Simulation summary

* surface-fluorinated bixbyite In2O3(111) (F coverage: 3.4 atoms/nm²), ligand transfer F* + SiCl3(CH3) → Cl* + SiFCl2(CH3), which hands Cl to a top In atom (originally bonded to 3 O and 3 F), 1.78 nm² surface cell: r²SCAN+rVV10 interatomic Cl-In distance in the activated complex (bond made by the reaction) 3.83 Å, interatomic Si-F distance in the activated complex (bond made by the reaction) 1.90 Å, Si-Cl separation at the saddle point (bond broken in the reaction) 2.22 Å, F-In separation at the saddle point (bond broken in the reaction) 2.35 Å, lower bound on ν‡, the imaginary frequency at the saddle point 61 cm-1